formula, space group, case, functional, remark, result
gaseous Al(acac), -, name: (acetylacetonato)aluminium, ωB97M-V//ωB97X-D3(BJ), -, Al 3s character of the orbital vacated on vertical ionization 66 %; Al 3p character of the orbital vacated on vertical ionization 18 %; O 2p character of the orbital vacated on vertical ionization 6 %; root-mean-square (RMS) radius of the orbital from which the electron is removed in vertical ionization 1.7 angstrom
amorphous SiO2 with 4.1 OH per nm², -, "reaction [C4H7O2]* + Ru(tmm)(CO)3 → [C4H7O2]Ru(tmm)(CO)2* + CO (Ru(tmm)(CO)3 = tricarbonyl(trimethylenemethane)ruthenium) at a full inhibitor layer of butanoic acid (bound by nPrCOOH + OH* → C4H7O2* + H2O; 3.4 per nm²), less one molecule per cell,, 1.45 nm² cell", rev-vdW-DF2//r²SCAN+rVV10, not checked against measurements; an unconfirmed saddle; one patch of a glass that a learned potential made; the slab has a lower form, saddle-point energy relative to the isolated reactants 1.13 eV; activation energy from the adsorbed state 1.67 eV
NH₃ adsorbed on the (131) surface of C54-phase TiSi₂ with mixed Si/Ti termination (lattice parameters a < b < c), -, -, RPBE//rev-vdW-DF2, the same calculation in rev-vdW-DF2 missed its lab check on binding energies, "G_ads (harmonic), 10 Pa, 200 °C 0.06 eV; G_ads (harmonic), 10 Pa, 300 °C 0.27 eV; G_ads (harmonic), 10 Pa, 400 °C 0.48 eV"
gas-phase reaction TaCl4(OCH2CF3) → TaCl4 + OCH2CF3, -, -, a collision-limit estimate on ωB97M-V//PBE0-D3(BJ), "not checked against measurements; unsure, as CCSD(T) disagrees", log₁₀ of the upper-bound high-pressure-limit rate coefficient in s⁻¹ at 200 °C -21.1; log₁₀ of the upper-bound high-pressure-limit rate coefficient in s⁻¹ at 300 °C -14.0; log₁₀ of the upper-bound high-pressure-limit rate coefficient in s⁻¹ at 400 °C -8.9
amorphous oxide of In and Zn in the atomic ratio 1:3, -, "O atom (bonded to 2 In and 2 Zn; 3.10 Å from the defect) at an O vacancy (charge +2; the missing O was bonded to 1 In and 3 Zn; nearest metals Zn at 2.0 Å, Zn at 2.3 Å, In at 2.6 Å, Zn at 2.7 Å and Zn at 3.3 Å)", DFT-r2SCAN, "not checked against measurements; a learned potential made the glass; without the cell's charged background, about 0.2 eV higher per unit of positive charge; with the core hole its sign may differ", "ΔE_B(O 1s, initial state) with respect to the pristine-film O average -0.06 eV; ΔE_B(O 1s, initial state) with respect to the same site in the defect-free cell 0.07 eV"
"dissociative electron ionisation of an isolated SeF molecule (products: Se, F⁺, 2 e⁻)", -, -, PBE0-D3(BJ)//ωB97X-D3(BJ), not checked against measurements, thermodynamic threshold (T = 0 K) 20.82 eV
Ru(0001) (clean surface), -, "reaction HfCl4 → HfCl3* + Cl* at a full inhibitor layer of acetylacetone (enol) (bound by Hacac → C5H7O2* + ½ H2; 2.5 per nm²), less one molecule per cell,, 1.57 nm² supercell", r²SCAN+rVV10, -, Bader charge of the reacting Hf atom at the transition state 2.25 e; Bader charge of the reacting Cl atom at the transition state -0.56 e
gas-phase reaction e + HfHCl₃ → HfCl₃ + H⁺ + 2e, -, -, B2GP-PLYP-D3(BJ)//ωB97X-D3(BJ), not checked against measurements, thermodynamic threshold (T = 0 K) 16.77 eV
amorphous InGaZnO₄ with 6.9×10¹⁴ OH/cm², -, "reaction O-H* + Hf(NMe2)4 → O-Hf(NMe2)3* + HNMe2 (Hf(NMe2)4 = tetrakis(dimethylamido)hafnium) at a full inhibitor layer of (dimethylamino)trimethylsilane (bound by SiMe3(NMe2) + H* → SiC3H9* + C2H7N; 3.4 per nm²), supercell area 1.16 nm², p_gas = 10 Pa", transition-state theory on r²SCAN+rVV10, "not checked against measurements; a surface atom is drawn up, over an unknown barrier; an unconfirmed saddle; one patch of a glass that a learned potential made; the slab has a lower form; with estimated vibrations", "log10 of the site-normalised net rate (s⁻¹) at 150 °C, parallel reactions not considered -27.9; log10 of the site-normalised net rate (s⁻¹) at 250 °C, parallel reactions not considered -23.6; log10 of the site-normalised net rate (s⁻¹) at 350 °C, parallel reactions not considered -20.7"
amorphous 5:1:6 indium-gallium-zinc oxide, -, "In atom (bonded to 7 O; 3.93 Å from the defect) at an O vacancy (charge +2; the missing O was bonded to 1 In and 3 Zn; nearest metals Zn at 2.0 Å, In at 2.3 Å, Zn at 2.4 Å, Zn at 2.5 Å and In at 3.6 Å)", DFT-r2SCAN, "such values missed their lab check, which had only other elements; a learned potential made the glass", indium-115 quadrupolar coupling C_Q 213 MHz; quadrupole asymmetry parameter η 0.36
free-standing (100)-cut membrane of rutile-structured SnO₂ (P42/mnm) comprising 6 cationic layers, -, "2×1 slab, 2 NH replacing as many O per surface per 30 Å² cell", r²SCAN+rVV10, not checked against measurements; sensitive to the arrangement of H, mean cation–O bond length for 3-coordinate O on the higher-vacuum-level side 2.11 angstrom; Bader charge averaged over O atoms bound to 3 cations on the face of higher vacuum level -1.30 e
niobium disilicide (NbSi₂), P6₂22, Ge incorporated on the Nb sublattice, DFT-PBEsol, not checked against measurements, "E_f − E_f,min for Ge sites, Nb-rich limit bounded by zero native defect formation energy 6.54 eV; E_f − E_f,min for Ge sites, Si-rich limit bounded by zero native defect formation energy 0.00 eV; formation energy relative to the most stable Ge site, at the midpoint of the chemical potential range 3.26 eV"